## SnGe2O6 [P42/mnm], temperature: 300
r²SCAN results
phonon thermal conductivity κph in the direction where it is highest, from the Boltzmann equation with r2SCAN at 300 K: 28.07 W/(m K)
mean κ_lat at 300 K with no phonon–isotope scattering (r2SCAN phonon BTE): 25.52 W/(m K)
4ph scattering rate Γ_4ph normalised by the total rate for heat-carrying modes at 300 K (BTE with r2SCAN force constants): 2.6 %
Λ at κ_cum/κL = 0.5 (r2SCAN phonon BTE, 300 K): 63.9 nm
κ_lat along the a axis at 300 K from the phonon Boltzmann equation in r2SCAN: 22.60 W/(m K)
lattice thermal conductivity along the b axis at 300 K (BTE, r2SCAN): 22.60 W/(m K)

## AgCsTe3 [C2/c]
r²SCAN+rVV10 results
phonon thermal conductivity κph in the direction where it is highest, from the Boltzmann equation with r2SCAN at 300 K: 0.44 W/(m K)

## α-silver gallium oxide, temperature: 300
r²SCAN results
phonon thermal conductivity κph in the direction where it is highest, from the Boltzmann equation with r2SCAN at 300 K: 28.84 W/(m K)
mean κ_lat at 300 K with no phonon–isotope scattering (r2SCAN phonon BTE): 23.63 W/(m K)
4ph scattering rate Γ_4ph normalised by the total rate for heat-carrying modes at 300 K (BTE with r2SCAN force constants): 13.9 %
Λ at κ_cum/κL = 0.5 (r2SCAN phonon BTE, 300 K): 42.9 nm
κ_lat along the a axis at 300 K from the phonon Boltzmann equation in r2SCAN: 20.56 W/(m K)
lattice thermal conductivity along the b axis at 300 K (BTE, r2SCAN): 20.56 W/(m K)

## digallium pentatelluride (Ga2Te5) [I4/m]
r²SCAN+rVV10 results
phonon thermal conductivity κph in the direction where it is highest, from the Boltzmann equation with r2SCAN at 300 K: 4.27 W/(m K)

## ordered Mg0.25Zn0.75O [Cm]
r²SCAN results
phonon thermal conductivity κph in the direction where it is highest, from the Boltzmann equation with r2SCAN at 300 K: 31.82 W/(m K)

## defect chalcopyrite cadmium indium telluride
r²SCAN+rVV10 results
phonon thermal conductivity κph in the direction where it is highest, from the Boltzmann equation with r2SCAN at 300 K: 2.84 W/(m K)

## olivine-type Mg2SiS4
r²SCAN results
phonon thermal conductivity κph in the direction where it is highest, from the Boltzmann equation with r2SCAN at 300 K: 6.55 W/(m K)
r2SCAN isotope effect P = (κ_pure − κ_nat)/κ_nat on the lattice thermal conductivity at 300 K: 1.87 %

## ordered Cd0.2Zn0.8Se0.8S0.2 [R3m], temperature: 300
r²SCAN results
phonon thermal conductivity κph in the direction where it is highest, from the Boltzmann equation with r2SCAN at 300 K: 11.56 W/(m K)
mean κ_lat at 300 K with no phonon–isotope scattering (r2SCAN phonon BTE): 10.80 W/(m K)
four-phonon contribution to the total scattering rate of heat-carrying phonons at 300 K (r2SCAN): 17.6 %
Λ at κ_cum/κL = 0.5 (r2SCAN phonon BTE, 300 K): 100.5 nm
κ_lat along the a axis at 300 K from the phonon Boltzmann equation in r2SCAN: 11.56 W/(m K)
lattice thermal conductivity along the b axis at 300 K (BTE, r2SCAN): 11.56 W/(m K)